r²SCAN+D3(BJ)-ATM predicts that In2Ga3N3As2 (space group Cm) has an energy of formation of -0.21 eV per atom.
OFR2 gives Sr2SbBr (space group I41/amd, #141) (remark: doubtful: it includes the strain energy of another functional's geometry) an energy of formation of -1.66 eV per atom.
OFR2 gives NiPtSi2 (space group P21/m, #11) an energy of formation of -0.59 eV per atom.
r²SCAN+rVV10 gives Zn2Rh3Mo (space group P4/mmm, #123) an energy of formation of -0.36 eV per atom.
DFT-r2SCAN predicts that Ba2SrFe2PbO9 (space group P-3m1) has an energy of formation of -2.11 eV per atom.
DFT-HSE06 predicts that Sn3In (space group I4/mmm, #139) (remark: doubtful: it includes the strain energy of another functional's geometry) has an energy of formation of 0.13 eV per atom.
BEEF-vdW predicts that Ir2Ti2SiGe (space group Pmn21, #31) (remark: doubtful: it includes the strain energy of another functional's geometry) has an energy of formation of -0.81 eV per atom.
DFT-HSE06 gives Y2Zr2N3 (space group C2/m) an energy of formation of -1.59 eV per atom.
PET-MAD-S 1.6 (machine-learned potential) gives V3C2 (space group P4/mbm, #127) an energy of formation of -0.49 eV per atom.
rev-vdW-DF2 predicts that TiHf2S6 (space group P-31m) has an energy of formation of -1.63 eV per atom.
SCAN gives Hf6CN (space group P312, #149) an energy of formation of -0.78 eV per atom.
PET-OMat-S (machine-learned potential) gives ordered GaP0.5Sb0.5 (space group P3m1, #156) an energy of formation of -0.20 eV per atom.
MS1 gives HgCd4SeTe4 (space group Imm2, #44) an energy of formation of -0.42 eV per atom.
DFT-PBEsol gives perovskite YGaO3 (space group Pnma) an energy of formation of -2.81 eV per atom.
r²SCAN+SOC predicts that Al3Pt2Ba2 (space group C2/m, #12) has an energy of formation of -0.82 eV per atom.
MACE-MPA-0+D3(BJ) (machine-learned potential) gives SnSrBaS4 (space group P21/m, #11) an energy of formation of -1.55 eV per atom.
SCAN+rVV10 predicts that Pb3SnMgSe5 (space group Cm, #8) (remark: doubtful: it includes the strain energy of another functional's geometry) has an energy of formation of -0.67 eV per atom.
DFT-HSE06 gives GaCeO3 (space group Pnma, #62) (remark: doubtful: it includes the strain energy of another functional's geometry) an energy of formation of -2.94 eV per atom.
DFT-r2SCAN predicts that Ba2Sb2AsP3 (space group P1, #1) has an energy of formation of -0.72 eV per atom.
vdW-DF-cx gives ordered Y2Si2.5Ge0.5 (space group C2/m, #12) (remark: doubtful: it includes the strain energy of another functional's geometry) an energy of formation of -0.80 eV per atom.
SOGGA predicts that Bi2SbTe (space group R-3m) (remark: doubtful: it includes the strain energy of another functional's geometry) has an energy of formation of -0.05 eV per atom.
DFT-r2SCAN predicts that tetragonal InTe (space group I4/mcm) has an energy of formation of -0.39 eV per atom. When it is measured, the formation enthalpy is -17.2 kcal/mol, or -0.373 eV/atom (298 K).
PET-OMat-S (machine-learned potential) predicts that AlCo3Si5 (space group C2/c, #15) has an energy of formation of -0.44 eV per atom.
PET-OMat-S (machine-learned potential) gives InY5Se4 (space group I4/m, #87) an energy of formation of -1.51 eV per atom.